Simulation summary

- orthorhombic CaMgTe₂ (Pmmn): r2SCAN+rVV10 c-axis electron effective mass 0.40 mₑ, effective electron mass in the a direction 0.47 mₑ, electron effective mass along [010] 0.51 mₑ
- orthorhombic Li₂HgSI₂ (Cmc2₁): r2SCAN+rVV10 c-axis electron effective mass 0.64 mₑ, electron effective mass along [010] 0.69 mₑ, effective electron mass in the a direction 1.3 mₑ
- tetragonal Fr₂IrF₆ (I4/mmm): DFT (r2SCAN) ab-plane effective electron mass 14 mₑ, c-axis electron effective mass 20 mₑ
- SiO2 (C2221): DFT (r2SCAN) effective electron mass in the a direction 0.56 mₑ, electron effective mass along [010] 0.56 mₑ, c-axis electron effective mass 0.56 mₑ [lab value: SiO2 (amorphous): electron mass 0.5 m_e (film, tunnelling effective mass, thermally grown thin oxide, Fowler-Nordheim tunnelling)]
- monoclinic KNaCd₃O₄ (Cm): DFT (r2SCAN) electron effective mass along [010] 0.23 mₑ, me* (20° from c*) 0.24 mₑ, electron effective mass in a direction tilted 20 degrees from the a axis 0.34 mₑ
- triclinic C₁₄H₁₀N₂O₄S (P-1): r2SCAN+rVV10 electron effective mass at 15° from the normal to the ac plane 15 mₑ, electron effective mass in a direction tilted 6 degrees from the a axis 48 mₑ
- orthorhombic CdSbS₂Cl (Pnma): DFT (r2SCAN) electron effective mass along [010] 0.18 mₑ, effective electron mass in the a direction 0.92 mₑ, c-axis electron effective mass 4.7 mₑ
- triclinic Li₄Ge₃SiO₁₀ (P1): DFT (r2SCAN) electron effective mass in a direction tilted 2 degrees from the a axis 0.53 mₑ, electron effective mass me* at 19° to [1−1−1] 0.58 mₑ, electron effective mass at 24° from the normal to the ac plane 0.64 mₑ